Computed values

rSCAN predicts that Ag4 Au1 Cu1 Te8 V2 (space group I-4m2) (remark: doubtful: it includes the strain energy of another functional's geometry) has an energy of mixing from Ag2CuVTe4 and Ag2AuVTe4 in the P-42m structure of 1.557 meV/atom.